Calculated properties

optB86b-vdW gives a nanosheet of ZrSHBr a calculated largest energy gap near the Fermi level of 2.094 eV and a calculated ε(lowest unoccupied) − ε(highest occupied) of 2.094 eV. DFT-r2SCAN predicts that HNiOF in R3m has a maximum spin magnetic moment on a single atom of 1.701 μB. DFT-r2SCAN predicts that neutral B in an interstitial position in Ru2CuAl3 in P4/nmm (relative to the pure elements, supercell of 24 atoms) has an E_form of 3.23 eV. r2SCAN+rVV10 predicts that Se on the As site in Cs2NiAs2 in C2/c (1 in every 12 substituted) has a net magnetic moment of the simulation cell (spin only) of 1 μB and a maximum spin magnetic moment on a single atom of 0.249 μB. SOGGA11 predicts that Ag substituting for In (next to 4 Au, 3 Sb and 3 Sn) in Au4In3SnSb4 in Cm (1 in 9) (remark: doubtful: it includes the strain energy of another functional's geometry) has a substitution energy of -0.03 eV. HSE12s gives La5AgZn4 in P4/mmm a density of electronic states g(E) within roughly 0.2 eV on either side of the Fermi level of 0.892 states/eV per atom. DFT-PBEsol predicts that P on the Sb site in Zr5TaSb2 in C2/c (1 in every 8 substituted) has a substitution energy of -0.47 eV. DFT-PBEsol gives the (0001) surface of Sc4Ir3 in R-3m (7.3 Å film) a density of electronic states g(E) within roughly 0.2 eV on either side of the Fermi level of 0.582 states/eV per atom.